Computed values

Within WC, Te substituting for Se (next to 1 Nb and 2 Se) in a sheet of NbSe5 (1 in 30) (remark: doubtful) is found to have a vacuum work function of 4.30 eV.
A (110) film of Nb5Pd4As4 (about 7 Å thick, with Au for the outermost Pd) was studied in DFT-PBEsol, where its vacuum work function equals 4.75 eV.
Within DFT (LDA), V4Mo(0001) (R-3m) (13.0 Å thin film) is found to have a vacuum work function of 4.06 eV.
Within DFT (r2SCAN), the (11-20) surface of Hf3C2 (R-3m) (8.2 Å film) is found to have a vacuum work function of 3.24 eV.
The (0001) surface of Co3Ga2Al2 (R-3m) (12.8 Å film) was studied in hybrid DFT (HSE06), where its vacuum work function equals 4.70 eV.
Within DFT (r2SCAN), Sc5GeSe5(100) (C2/m) (17.1 Å thin film) is found to have a vacuum work function of 3.72 eV.
Within DFT (r2SCAN), the (11-20) surface of NiCuAl3 (R3m) (5.5 Å film) is found to have a vacuum work function of 4.40 eV.
Hf4AuZnN2(11-20) (P-6m2) (6.4 Å thin film) was studied in r2SCAN+SOC, where its vacuum work function equals 3.38 eV.